Computed values

Crystal; Space group; Case; Functional; Result; measured
stannite CuZn2InS4; I-42m; -; HSE06 hybrid DFT; calculated least direct gap 2.09 eV; -
GdPd2Bi intermetallic; I4/mmm; -; r2SCAN meta-GGA; energy of formation -0.73 eV per atom; -
AcNi2Sn2 intermetallic; P21/m; -; r2SCAN meta-GGA; "density 9.07 g/cm³; energy above competing phases -6 meV/atom; cohesive energy 4.41 eV/atom; states at Fermi level 0.63 per eV per atom"; -
lanthanum platinum copper germanide (La2PtCuGe6); P4mm; -; r2SCAN meta-GGA; energy of formation -0.62 eV per atom; -
samarium copper germanide (SmCu2Ge2); I4/mmm; -; GGA-PBE; energy of formation -0.53 eV per atom; -
iron rhodium chloride (Fe2RhCl6); Pnnm; -; r²SCAN+rVV10; volume 19.8 Å³ per atom; -
titanium tin silicide (Ti5Sn2Si); I4/mcm; -; r2SCAN meta-GGA; "shear modulus 68 GPa; Young's modulus 172 GPa"; -
sodium cadmium arsenide (NaCdAs); P4/nmm; -; r2SCAN meta-GGA; energy of formation -0.48 eV per atom; -
zinc vanadium oxide (ZnV2O4); I41/a; -; r²SCAN+U; "density 5.16 g/cm³; energy above competing phases -60 meV/atom"; ZnV2O4 (spinel, Fd-3m): density 5.16 g/cm³ (X-ray density)
Hf2GeN4; Fd-3m; -; r2SCAN meta-GGA; energy of formation -1.18 eV per atom; -
Cs2NaWBr6; Fm-3m; -; HSE06 hybrid DFT; calculated least direct gap 3.00 eV; -
titanium molybdenum boride (TiMoB3); Cmcm; -; r2SCAN meta-GGA; energy of formation -0.86 eV per atom; -
silver cobalt chromium sulfide (AgCo2CrS4); C2/m; -; r2SCAN meta-GGA; "largest atomic moment 2.73 μB; magnetisation 0.00 T; lead of parallel spins over the best other order -97 meV per magnetic atom"; -
gadolinium cobalt carbide (GdCoC); P42/mmc; -; r2SCAN meta-GGA; volume 15.7 Å³ per atom; -
Ca3Sc7Ge4Si4; P1; -; GGA-PBE; volume 21.0 Å³ per atom; -
SrCo(BO3)2; R-3; -; r²SCAN+U; energy of formation -2.31 eV per atom; -
K2Mn2O3; P21/c; -; r2SCAN meta-GGA; volume 15.6 Å³ per atom; -
calcium tin fluoride (CaSnF6); R-3; -; r²SCAN+rVV10; volume 15.0 Å³ per atom; -
TaIrBe; Pnma; -; GGA-PBEsol; energy of formation -0.56 eV per atom; -
SiNF; Pmn21; -; optB86b-vdW; net moment 0.00 μB per atom; -
Nb3Mn3Ge2Sb; P-62m; -; GGA-PBE; energy of formation -0.22 eV per atom; -
rubidium sodium copper sulfide (RbNaCu6S4); Cmcm; -; DD-r²SCANH with spin-orbit coupling; calculated band gap 1.48 eV; -
Rb2YbPt6 intermetallic; R-3m; -; r2SCAN meta-GGA; "largest atomic moment 0.55 μB; magnetisation 0.09 T; size of the spin polarisation at Fermi level 77 %; lead of parallel spins over the best other order 141 meV per magnetic atom"; -
Li5Te2Br; R3m; -; HSEsol; calculated band gap 3.48 eV; -
tantalum vanadium nitride (TaVN); P3m1; -; r2SCAN meta-GGA; volume 12.0 Å³ per atom; -
rubidium silver nickel selenide (RbAgNi4Se4); P4/mmm; -; r²SCAN+rVV10; net moment 0.00 μB per atom; -
orthorhombic LiGaSe2; -; ion: Li, by: vacancy; the learned potential PET-MAD (on structures that it relaxed and DFT didn't); "migration barrier for Li by vacancies, by a learned potential 0.33 eV; migration barrier for Li by vacancies in all three directions, by a learned potential 0.54 eV"; -
manganese rhodium germanide (Mn4Rh5Ge); R-3m; -; r²SCAN+rVV10; net moment 0.00 μB per atom; -
potassium copper vanadium oxide (KCuVO4); I-4; -; r2SCAN meta-GGA; "density 3.30 g/cm³; energy above competing phases 46 meV/atom; cohesive energy 4.95 eV/atom"; -
CdCN2; R-3m; -; the RPA on formation and cohesion (on PBE's orbitals); "formation energy by the RPA 0.13 eV per atom; cohesive energy by the RPA 4.26 eV per atom"; -
thortveitite-type Y2Si2O7; -; -; HSE06 hybrid DFT; calculated band gap 6.60 eV; -
YSc7Rh2; Pc; -; GGA-PBE; energy of formation -0.41 eV per atom; -